formula & space group & system & functional & remark & result \\
\hline
RuSi (ruthenium monosilicide) & Pm-3m & Au diffusion via vacancies, on the Ru sublattice, in a pair with one Ru vacancy & PBEsol on r2SCAN geometries & the same calculation in r2SCAN missed its lab check; may not be converged with the cell's size; an upper bound & diffusion activation energy at constant vacancy concentration 3.39 eV \\
reconstructed bare monoclinic HfO2(001) with O then replaced by S at 0.9 per nm² & - & recoil ejection of S from the surface, single trajectory, topmost S bonded to 3 Hf atoms of the slab and given 8.566 eV of kinetic energy along the outward normal, 1.06 nm² supercell, T = 0 K & r2SCAN molecular dynamics & - & S height change z(93.75 fs) − z(0) 3.54 Å \\
the reaction CO* → C* + O* on Si-terminated NbSi2(10-12) precovered with 11.7 O per nm² & - & 1.53 nm² cell & harmonic transition-state theory on optB88-vdW//rev-vdW-DF2 & the same calculation in rev-vdW-DF2 missed its lab check on clean surfaces' barriers; the surface itself rearranges; the layer has a lower arrangement that the search missed; may include a further rebuilding of the surface & lg(k_rev/s⁻¹) at 300 °C, site-normalised, unit coverages 1.9 \\
amorphous phase of In-Ga-Zn-O with 5:1:6 cation stoichiometry & - & In atom (bonded to 6 O; 2.59 Å from the defect) at an O vacancy holding two H (charge +2; as one H on metal and a hydroxyl; the missing O was bonded to 2 In and 1 Ga; nearest metals Ga at 1.8 Å, In at 2.3 Å, In at 2.4 Å, Zn at 3.4 Å and Zn at 3.7 Å) & HSE06 on r2SCAN geometries & such values missed their lab check, which had only other elements; a learned potential made the glass & indium-115 quadrupolar coupling C_Q -181 MHz \\
charge-compensated Sc-doped tetragonal ZrO2 (P42/nmc) with Sc on 12.5% of cation sites and vacancies on 3.12% of O sites & - & epitaxially strained to the (111) plane of the polar phase at +2% biaxial strain, in its own lowest-energy orientation, single Zr28Sc4O62 SQS & r2SCAN+rVV10 & the tetragonal cell is distorted, and is tetragonal only on average & mean Z* of Sc 3.92 e; mean Z* of Zr 5.34 e; mean Z* of O -2.66 e \\
rhombohedral LaAlO3 & R-3c & Mg on Al's site next to a vacancy of Al, charge -2 & r²SCAN & - & net Bader charge of one oxygen atom located 2.8 Å from the centre of the defect -1.52 e; net Bader charge of one lanthanum atom located 2.8 Å from the centre of the defect 2.12 e; net Bader charge of one oxygen atom located 3.0 Å from the centre of the defect -1.44 e; q_Bader(O) for one atom 3.9 Å from the defect center (lower of 2 distinct values at this distance) -1.52 e; Bader charge of one O atom 3.9 Å from the defect center (higher value of the 2 types at that distance) -1.45 e; net Bader charge of one lanthanum atom located 4.4 Å from the centre of the defect 2.13 e \\
abstraction reaction Sn(CH3)4 + OH → Sn(CH2)(CH3)3 + H2O in the gas phase & - & - & ωB97X-D3(BJ) & - & Δ‡S at 298 K and 1 bar (doublet PES, referenced to separated reactants) -108.2 J/(mol K); ΔZPE‡ (doublet, relative to separated reactants) -5.2 kJ/mol \\
β-phase Si3N4 (0001) surface with areal densities of 6.0 NH2/nm² and 6.0 NH/nm² & - & band of the bend of NH bonded to two Si (mixed with the wag of CH2 bonded to C and Si; one mode per cell) at the reacting site after the step N-H* + Si(nPr)(OMe)3 → N-Si(nPr)(OMe)2* + MeOH, 1.5 nm² per periodic cell & rev-vdW-DF2 & not checked against measurements; the product may have lower forms & per-cell infrared absorption intensity for light polarized normal to the surface 55 km/mol \\
beta-gallium oxide & C2/m & V_Ga-Hf_Ga complex, charge -1, spin 1/2, on the Ga site with 4 O at a mean 1.84 Å and the Ga site with 4 O at a mean 1.84 Å, about Cs symmetry, nucleus: Ga with 4 O at 1.83 to 1.86 Å, 3.27 Å from the atom with the most spin, mean of 2 alike & r2SCAN on HSE06 geometries & this charge is never the stable one; the isotropic part lacks core polarization; in a test radical the isotropic part was over 25% off the all-electron value & isotropic hyperfine parameter a(⁶⁹Ga) -4.28 MHz; Ga-69 dipolar hyperfine constant A_dip (A∥ = A_iso + 2A_dip) 0.40 MHz \\
Ag (silver) & Fm-3m & V_Ag-N_i complex & r²SCAN & not checked against measurements & relative formation energy of N (most stable site = 0) 0.73 eV \\
the product complex of the gas-phase ligand exchange MoO2(CH3)Cl + Al(CH3)3 → MoO2(CH3)2 + Al(CH3)2Cl & - & singlet & ωB97X-D3(BJ) & - & Mo-Cl bond length (bond that breaks during the reaction) 2.68 Å; Mayer bond order of the reaction's scissile Mo–Cl bond 0.52; Al-C bond length (bond that breaks during the reaction) 4.03 Å; Mayer bond order of the reaction's scissile Al–C bond 0.00; Mo–C separation for the bond created by the reaction 2.09 Å; Mo–C Mayer BO (bond made in the reaction) 1.14 \\
InGaZnO4 (R3m) containing 1.4×10²¹ cm⁻³ of Se_Ga defects (11.1% of Ga sites) & - & Ga and Zn ordered into separate layers, periodic C_1h impurity centers in the neutral charge state, lattice vectors from r2SCAN before doping, SOC off & LAK on r2SCAN geometries & not checked against measurements; another form is close in energy, and other methods may prefer it & Se character of the CBM 2.7 %; spin splitting at the bottom of the conduction band (E_minority − E_majority) 0.023 eV \\